Compound  Case  Method  Remark  Result
PH adsorbate on Rh(211)  -  rev-vdW-DF2  -  net Bader charge on the adsorbate 0.10 e; work function change on adsorption (one adsorbate per 1.07 nm²) -0.11 eV; highest harmonic wavenumber of the adsorbate 2238 cm-1
crystalline Si₃Ge (P-4m2) with 2.5×10²⁰ cm⁻³ of B impurities at 0.694% Si-site occupancy  ordered alloy, periodic array of neutral dopants, site beside 4 Si, at the undoped r2SCAN lattice, site symmetry -42m, no spin-orbit coupling  TASK on r²SCAN geometries  not checked against measurements; another form is close in energy, and other methods may prefer it  shift of the valence band edge on doping (aligned at the host's cores) 0.037 eV; spectral weight kept by the valence band edge 99 %; share of the valence band edge on B 0.9 %; shift of the conduction band edge on doping (aligned at the host's cores) 0.012 eV; spectral weight kept by the conduction band edge 100 %; share of the conduction band edge on B 0.0 %